{"compound": "first transition state in the aqueous oxidation of the Si-Ge bond of Si(SiH3)2(OH)-GeH3 (a cluster model of SiGe) by H2O2", "system": "3 further explicit waters, etchant at 1 mol/L, multistep oxidation; at this point: Si-O forms and H transfer", "method": "B3LYP-D4/C-PCM", "length of the Si–Ge bond to the leaving group [Å]": 2.518, "magnitude of the imaginary frequency ν‡ [cm-1]": 412, "silicon–oxygen separation along the forming bond [Å]": 2.005, "forming bond–leaving group bond angle [deg]": 174}
{"compound": "Ge–Si bond oxidation in GeH2(SiH3)-SiH3 (SiGe model cluster) by aqueous HO2⁻", "system": "with 3 extra water molecules treated explicitly, 1 mol L⁻¹ etchant, oxidation via a multistep mechanism", "method": "LC-ωPBE-D3(BJ)/SMD//B3LYP-D4", "remark": "this method missed its lab check", "Gibbs free energy of association of the separated reactants into the reactant complex at 25 °C [kJ/mol]": 14.7, "ΔG‡(TS1) vs. separated reactants (Si–O formation, 25 °C) [kJ/mol]": 38.3, "Gibbs free energy of the intermediate (bond intact) relative to the separated reactants at 25 °C [kJ/mol]": 25.7, "Gibbs energy of the second transition state relative to the separated reactants (Ge-O forms, Ge-Si breaks and O-O breaks, 25 °C) [kJ/mol]": 68.6, "free energy of the product complex with respect to the isolated reactants at 25 °C [kJ/mol]": -411.6}
{"compound": "ε1-Cu3Ge", "space_group": "Pmmn", "system": "with the a axis shorter than b", "method": "LAK", "remark": "not checked against measurements", "spin-summed Fermi surface area [Å⁻²]": 32.2, "vF (Fermi-surface average) [×10⁵ m/s]": 9.78, "density of states at the Fermi level [states/(eV atom)]": 0.259}
{"compound": "the gas-phase reaction Mn(thd)2 → Mn(thd) + thd", "system": "thd: 2,2,6,6-tetramethyl-3,5-heptanedionato", "method": "PBE0-D3(BJ)", "reactant Mn-O distance to the leaving group [Å]": 2.015, "total Wiberg-Mayer bond order to the dissociating ligand": 0.56, "Bader charge of the leaving ligand in the reactant [e]": -0.77, "unrelaxed electronic dissociation energy [kJ/mol]": 496}
{"compound": "amorphous phase of In-Ga-Zn-O with 3:2:1 cation stoichiometry", "system": "O atom (bonded to 1 In, 1 Ga and 1 Zn; 2.65 Å from the defect) at an O vacancy holding two H (charge +2; as one H on metal and a hydroxyl; the missing O was bonded to 2 In and 1 Zn; nearest metals In at 1.9 Å, Zn at 2.3 Å, In at 2.6 Å, Ga at 2.9 Å and Ga at 3.3 Å)", "method": "HSE06 on r2SCAN geometries", "remark": "such values missed their lab check; a learned potential made the glass", "¹⁷O quadrupolar coupling constant C_Q [MHz]": 3.92}
{"compound": "CHOH* fragmentation step giving CH* + OH* on an Co(0001) slab", "method": "r2SCAN+rVV10//rev-vdW-DF2", "remark": "not checked against measurements", "ΔE of reaction with adsorbates at infinite separation [eV]": -1.18}
{"compound": "gas-phase reaction between CrO2Cl2 and atomic H yielding CrO2Cl and HCl by abstraction", "method": "ωB97X-D3(BJ)", "length of the reacting Cr–Cl bond in the first reactant [Å]": 2.11, "first-reactant Mayer bond order for the Cr–Cl bond that undergoes reaction": 1.05, "Hirshfeld stockholder charge of the first reactant's chromium atom [e]": 0.70}
{"compound": "reaction Rh(Me-amd)(CO)2(g) + [Al(CH3)2Cl]2(g) + 2 H2(g) → RhAl(s) + Al(Me-amd)Cl2(g) + 2 CO(g) + 4 CH4(g)", "system": "Me-amd: N,N'-dimethylacetamidinate", "method": "RPBE//rev-vdW-DF2", "remark": "this method missed its lab check, putting depositions too far uphill", "electronic energy of reaction [eV]": -4.07, "reaction Gibbs energy at 200 °C with all gaseous species at partial pressures of 1 bar [eV]": -5.60, "reaction Gibbs energy at 300 °C with all gaseous species at partial pressures of 1 bar [eV]": -5.96, "reaction Gibbs energy at 400 °C with all gaseous species at partial pressures of 1 bar [eV]": -6.30}